Calculated properties

aqueous-phase Si–N bond cleavage of Si(OSiH3)2(NH2)–NHSiH3 (silicon oxynitride cluster) by HF alongside H3PO4, 3 further explicit waters, etchant at 1 mol/L, its parts already together, associative path by PBE0-D3(BJ)/SMD//B3LYP-D4 (remark: this method missed its lab check; the change with temperature is unreliable; probably overstates the barrier, as another protonated group would leave first; ωB97M-V's Si-N barriers are far below those from measured etch rates) -> common logarithm of the transition-state theory (TST) rate per bond per second with 1 molar pre-associated etchant at 80 °C 2.5, common logarithm of the transition-state theory (TST) rate per bond per second with 1 molar pre-associated etchant at 160 °C 4.6
scission of the Si-N bond of Si(OH)2F-NHSiH3 (a Si3N4 model cluster) by H2PO4⁻ in aqueous solution, 3 further explicit waters, etchant at 1 mol/L, associative path by ωB97M-V/C-PCM//B3LYP-D4 (remark: this method missed its lab check; the change with temperature is unreliable; ωB97M-V's Si-N barriers are far below those from measured etch rates) -> common logarithm of the transition-state theory (TST) rate per bond per second in 1 molar etchant at 80 °C 4.9, common logarithm of the transition-state theory (TST) rate per bond per second in 1 molar etchant at 160 °C 4.4